Simulation summary

| formula | space group | case | functional | remark | substitution energy [eV] |
|---|---|---|---|---|---|
| diamond-cubic Ge | Fd-3m | Sn substituting for Ge, 1 in 32 | MACE-MPA-0 (machine-learned potential) | - | 0.24 |
| ordered Ga0.5Al0.5P | P3m1, no. 156 | Si_P (next to 3 Al and 1 Ga), 1 in every 18 substituted | DFT-LDA | doubtful: it includes the strain energy of another functional's geometry | 2.43 |
| A15 V3Si | Pm-3n | Nb substituting for V, 1 in 24 | DFT (PBEsol) | - | 0.38 |
| C15 NbCr2 | Fd-3m | Mo substituting for Nb, 1 in 8 | DFT-LDA | doubtful: it includes the strain energy of another functional's geometry | 0.45 |
| Sc2InN3 | P-3m1, no. 164 | Pb_In, in-plane biaxial strain of +3%, (0001) orientation (pseudocubic {111}), 1-in-4 substitution | DFT-LDA | - | 2.41 |
| HfTiIr2Si4 | Pm, no. 6 | Co_Ir (site 1 of 2), 1 in every 8 substituted | DFT (r2SCAN) | doubtful: it includes the strain energy of another functional's geometry | 1.05 |
| SnGe2Te3 | Cm, no. 8 | Bi_Sn, 1 in every 4 substituted | PW91 | doubtful: it includes the strain energy of another functional's geometry | 0.75 |
| ordered Hf0.5Ti0.5N | P4/mmm, no. 123 | H_N (next to 4 Hf and 2 Ti), +2% biaxial strain in the (001) plane, 1/16 doping | PET-OMat-S (machine-learned potential) | - | 3.16 |
| ordered Sn0.125Ge0.875 | Pmm2, no. 25 | Sb_Sn, 1 in every 4 substituted | DFT-LDA | doubtful | 0.39 |
| Mg2ZrO4 | Imma, no. 74 | Ti_Zr, 1 in every 4 substituted | PET-OMat-S (machine-learned potential) | - | 0.80 |
| γ-CuI | F-43m, no. 216 | S_I, 1 in every 16 substituted | SevenNet-l3i5 (machine-learned potential) | - | 0.06 |
| wurtzite AlN | P6_3mc, no. 186 | O_N, 1 in every 24 substituted | MACE-MPA-0+D3(BJ) (machine-learned potential) | - | -1.91 |
| ordered W0.25Mo0.75Te2 | Pm, no. 6 | Sb_Te (site 1 of 8), 1 in every 16 substituted | SevenNet-l3i5 (machine-learned potential) | doubtful: it includes the strain energy of another functional's geometry | 0.80 |
| Na2Li2Ba3SrH12 | P-4m2, no. 115 | Mg_Li, 1 in every 4 substituted | DFT (PBE) | - | 0.83 |
| ordered Sb2Se0.5S2.5 | P2_1/m, no. 11 | P_Se, 1 in every 4 substituted | DFT (r2SCAN) | doubtful: it includes the strain energy of another functional's geometry | 1.75 |
| diamond cubic Si | Fd-3m, no. 227 | As_Si, 1 in every 54 substituted | DFT-LDA | doubtful: it includes the strain energy of another functional's geometry | 0.33 |
| GaP | P3m1 | Si substituting for P, 1 in 18 | PBE+D3(BJ) | doubtful: it includes the strain energy of another functional's geometry | 1.80 |
| ordered Ge0.5Si0.5C | P-6m2, no. 187 | Ga_Ge, 1 in every 9 substituted | DFT-LDA | doubtful: it includes the strain energy of another functional's geometry | 1.23 |
| YSc2AlN4 | Cm, no. 8 | C_N (next to 1 Al, 4 Sc and 1 Y), 1 in every 16 substituted | DFT (PBEsol) | - | 4.20 |
| ordered MoS1.5Se0.5 | P3m1, no. 156 | P_S (site 1 of 3), 1 in every 12 substituted | DFT (PBEsol) | doubtful: it includes the strain energy of another functional's geometry | 1.69 |
| Hf2N2S | P6_3/mmc, no. 194 | Si_N, 1 in every 12 substituted | MACE-MPA-0 (machine-learned potential) | - | 6.95 |
| Ti5Ge3 | P6_3/mcm, no. 193 | Mg_Ti (8-fold site), 1 in every 20 substituted | PET-OMat-S (machine-learned potential) | - | 1.62 |
| Ti3Si3N8 | P-6 | Ga substituting for Ti, 1 in 6 | MACE-MPA-0 (machine-learned potential) | - | 2.50 |
| Zn2SeTe | P3m1 | Ag substituting for Zn (next to 3 Se and 1 Te), 1 in 18 | PET-OMAD-S (machine-learned potential) | - | 1.08 |